Computed values

With r2SCAN meta-GGA, we obtain for Cu2BaP2 in I4/mmm, no. 139 ((100) in-plane biaxial strain of +2.4%) a lattice constant c of 12.31 Å, a density of 5.438 g/cm³, a mean distance to the nearest neighbour of 2.548 Å, a shortest distance from Ba to its first shell of neighbours of 3.396 Å, a longest distance from Ba to its first shell of neighbours of 3.713 Å and a strain normal to the (100) plane of -1.180 %.
Calculations on SnPd5Ge in P4/mmm, no. 123 with SCAN yield a calculated band gap of 0.0 eV.